Simulation summary

Fe4Co in R-3m, #166
functional: DFT (PBE)
remark: doubtful
electronic DOS in a window of about ±0.4 eV centered on the Fermi energy: 0.681 states/eV per atom